Task: estimate the HSE06 result for a W–O defect pair (W_{Hf}–O_{i}) in ZrHfO4 [Pc, No. 7] (polar o-phase, (001) planes stacked Hf/Zr/Hf/Zr, q = -1, spin state S = 1/2, local symmetry ~C1).
Answer: total hafnium spin population 0.01 electrons, total oxygen spin population 0.19 electrons, total tungsten spin population 0.77 electrons and total zirconium spin population 0.03 electrons

Q: What does PBEsol on HSE06 geometries give for a N–Ti defect pair (N_{O}–Ti_{Hf}) in monoclinic HfO2 (q = 0, S = 1/2, 3-fold coordinated O site with a mean Hf–O distance of 2.08 Å, approximate C1 symmetry) (remark: this charge is never the stable one)?
A: The total hafnium spin population is 0.01 electrons, the total nitrogen spin population is 0.75 electrons, the total oxygen spin population is 0.27 electrons and the total titanium spin population is -0.02 electrons.